First-principles data

| Crystal | Symmetry | Method | Result |
|---|---|---|---|
| monoclinic RbTl<sub>3</sub>In<sub>2</sub>Br<sub>6</sub> | C2/m | r²SCAN+rVV10 | nearest-neighbour In–Br distance 3.28 Å; nearest-neighbour Tl–Br distance 3.28 Å; nearest-neighbour Rb–Br distance 3.35 Å |
| orthorhombic BaAg<sub>2</sub>AlS<sub>4</sub> | I222 | r2SCAN | nearest-neighbour Al–S distance 2.26 Å; nearest-neighbour Ag–S distance 2.47 Å; nearest-neighbour Ba–S distance 3.22 Å |
| monoclinic TlSbSiSe<sub>4</sub> | P2<sub>1</sub>/m | r²SCAN+rVV10 | nearest-neighbour Si–Se distance 2.22 Å; nearest-neighbour Sb–Se distance 2.68 Å; nearest-neighbour Tl–Se distance 3.23 Å |
| Nb3CrFe8 | R3m | r2SCAN | nearest-neighbour spacing d(Fe–Fe) 2.41 Å; nearest-neighbour Nb–Fe distance 2.77 Å; nearest-neighbour Cr–Fe distance 2.83 Å |
| orthorhombic Y<sub>5</sub>ZrIr<sub>6</sub> | Immm | r2SCAN | nearest-neighbour Zr–Ir distance 2.84 Å; nearest-neighbour Y–Ir distance 2.90 Å |
| monoclinic C<sub>16</sub>H<sub>6</sub>Cl<sub>2</sub>N<sub>4</sub> | P2<sub>1</sub>/c | r²SCAN+rVV10 | nearest-neighbour C–H distance 1.08 Å; nearest-neighbour C–N distance 1.29 Å; nearest-neighbour spacing d(C–C) 1.38 Å; nearest-neighbour C–Cl distance 1.73 Å |
| Sr4AgIn12 | Im-3m | r2SCAN | nearest-neighbour Ag–In distance 2.88 Å; nearest-neighbour spacing d(In–In) 3.17 Å; nearest-neighbour Sr–In distance 3.46 Å |
| orthorhombic Sc<sub>3</sub>Pd<sub>5</sub> | Cmmm | r2SCAN | nearest-neighbour Sc–Pd distance 2.67 Å; nearest-neighbour spacing d(Pd–Pd) 2.78 Å |
| SrPd2Zn9 | I41/amd | r2SCAN | nearest-neighbour Pd–Zn distance 2.59 Å; nearest-neighbour Sr–Zn distance 3.35 Å |
| triclinic C<sub>18</sub>H<sub>24</sub>I<sub>2</sub> | P-1 | r²SCAN+rVV10 | nearest-neighbour C–H distance 1.09 Å; nearest-neighbour spacing d(C–C) 1.52 Å; nearest-neighbour C–I distance 2.26 Å |
| Tl2ScNpS4 | P2/m | r²SCAN+rVV10 | nearest-neighbour Sc–S distance 2.61 Å; nearest-neighbour Np–S distance 2.77 Å; nearest-neighbour Tl–S distance 3.14 Å |
| orthorhombic La<sub>2</sub>Ir<sub>2</sub>Al | Cmce | r2SCAN | nearest-neighbour Ir–Al distance 2.55 Å; nearest-neighbour La–Ir distance 3.02 Å |
| tetragonal SrThP<sub>2</sub>S<sub>8</sub> | P4<sub>2</sub>/mbc | r²SCAN+rVV10 | nearest-neighbour P–S distance 2.00 Å; nearest-neighbour Th–S distance 2.83 Å; nearest-neighbour Sr–S distance 3.10 Å |
| thortveitite-type copper(II) pyroarsenate | - | r²SCAN+U | nearest-neighbour As–O distance 1.66 Å; nearest-neighbour Cu–O distance 1.93 Å |
| tetragonal K<sub>2</sub>CrH<sub>5</sub> | P4/mmm | r2SCAN | nearest-neighbour Cr–H distance 1.73 Å; nearest-neighbour K–H distance 2.79 Å |
| tetragonal LiAg<sub>2</sub>SbSe<sub>4</sub> | I-4 | r²SCAN+rVV10 | nearest-neighbour Li–Se distance 2.50 Å; nearest-neighbour Sb–Se distance 2.52 Å; nearest-neighbour Ag–Se distance 2.62 Å |